First-principles data

compound  case  method  remark  result
Ce-substituted Pca2₁ ZrO2, 12.5% of cation sites  (111) thin film under 0% epitaxial strain, equal biaxial, one Zr28Ce4O64 SQS supercell, single-domain, Cartesian 1 along the longest lattice vector of the polar cell, 3 along +P with fluorite as the zero of polarization  PBEsol  not checked against measurements  elastic constant C44 75 GPa; elastic constant C55 73 GPa; elastic constant C66 105 GPa
surface-bound CH3I on aluminum-terminated Al3Ta(110)  -  RPBE//rev-vdW-DF2  the same calculation in rev-vdW-DF2 missed its lab check  adsorption energy (negative if bound) -0.04 eV; formation energy (against CH4(g), HI(g) and H2(g)) 0.70 eV
GaN in the P63mc structure containing 6.1×10²⁰ beryllium impurities per cubic centimeter on 1.39% of the gallium lattice positions  periodic neutral impurities, r2SCAN lattice of the undoped host, spin-orbit coupling neglected  r²SCAN  not checked against measurements  calculated band gap of the undoped host 2.326 eV
a 3-atom Ru cluster on Pt(111)  lowest form found, unreacted with the surface  PBEsol  the same calculation in r2SCAN+rVV10 missed its lab check; its magnetic state differs between methods  binding energy per atom against isolated adatoms (positive if bound) 0.68 eV; energy to detach one atom as an isolated adatom 1.11 eV; energy per atom relative to the bulk metal 1.81 eV; binding energy per atom against free atoms (positive if bound) 5.95 eV